Ge₂I₆Pb (P-31m, No. 162) by r2SCAN+rVV10 → calculated density 5.41 g/cm^3, E_hull (compound itself excluded from the hull) 9 meV per atom, atomization energy per atom 2.66 eV atom⁻¹
C₁₆SrTa₈Ti₇ (P-1, No. 2) by r2SCAN → calculated density 9.65 g/cm^3, E_hull (compound itself excluded from the hull) 154 meV per atom, atomization energy per atom 7.57 eV atom⁻¹, DOS at EF 0.27 per eV per atom
Cu₂Pd₅Sb (I4/mmm, No. 139) by r2SCAN → calculated density 11.05 g/cm^3, E_hull (compound itself excluded from the hull) 6 meV per atom, atomization energy per atom 4.12 eV atom⁻¹, DOS at EF 0.52 per eV per atom
Ga₂Ta (Cmmm, No. 65) by r2SCAN → calculated density 11.12 g/cm^3, E_hull (compound itself excluded from the hull) 89 meV per atom, atomization energy per atom 4.71 eV atom⁻¹, DOS at EF 0.32 per eV per atom
CaGe₃La (Cmcm, No. 63) by r2SCAN → calculated density 5.40 g/cm^3, E_hull (compound itself excluded from the hull) 46 meV per atom, atomization energy per atom 4.25 eV atom⁻¹, DOS at EF 0.37 per eV per atom
Ba₄Nb₉O₁₈Ti (P4/mmm, No. 123) by r2SCAN → calculated density 6.74 g/cm^3, E_hull (compound itself excluded from the hull) 5 meV per atom, atomization energy per atom 6.66 eV atom⁻¹, DOS at EF 0.15 per eV per atom
MnSnSb2O8 (Cmmm) by r2SCAN → calculated density 6.35 g/cm^3, E_hull (compound itself excluded from the hull) 28 meV per atom, atomization energy per atom 4.57 eV atom⁻¹, DOS at EF 0.13 per eV per atom
inverse perovskite InLa₃O by r2SCAN+rVV10 → calculated density 7.01 g/cm^3, E_hull (compound itself excluded from the hull) -75 meV per atom, atomization energy per atom 5.26 eV atom⁻¹, DOS at EF 0.52 per eV per atom